Computed values

At the optB88-vdW//rev-vdW-DF2 level, SiH(CH3)3* dissociation to SiH(CH3)2* + CH3* on Mo(110) with 2.3 acac/nm² preadsorbed (1.75 nm² cell, acac: acetylacetonate) (remark: the same calculation in rev-vdW-DF2 missed its lab check on clean surfaces' barriers; the layer has a lower arrangement that the search missed; only an estimate, as no saddle converged; further bonds break past the saddle) shows a forward barrier Ea,fwd, referenced to the adsorbed reactant of 1.37 eV and an ETS − E(gas-phase reactant) of 0.78 eV. According to optB88-vdW//rev-vdW-DF2, the reaction NO* → N* + O* on Rh(100) (remark: the same calculation in rev-vdW-DF2 missed its lab check) has a forward barrier Ea,fwd, referenced to the adsorbed reactant of 0.45 eV. At the RPBE//rev-vdW-DF2 level, bond cleavage in CH3CH(CH3)OH* to yield CH3CH(CH3)O* and H* on Ru(0001) with an acetylacetonate adlayer of 2.5 ligands nm⁻² (1.59 nm² cell, acac: acetylacetonate) (remark: the barrier may be too high, as the path starts above the reactants' lowest state; the reactant is unbound in this method, so this means little) shows a forward barrier Ea,fwd, referenced to the adsorbed reactant of 1.08 eV.